Computed values

Formula  Space group  experimental value  Functional  Result
MgPo  R-3m  -  r²SCAN  shear modulus 20 GPa; Young's modulus 52 GPa
rhombohedral In2SeS2  R-3m  -  r2SCAN+rVV10  volume 23 Å³/atom
tetragonal Ti2O  P42/mnm  Ti2O (hexagonal, P-3m1): density 5 g/cm³ (X-ray density)  r²SCAN  density 5.06 g/cm³; energy above competing phases 59 meV/atom; cohesive energy 6.00 eV/atom; states at Fermi level 0.57 per eV per atom
orthorhombic MoBeSi(131) slab  Fdd2  -  GGA-PBEsol  surface energy 2.4 J/m2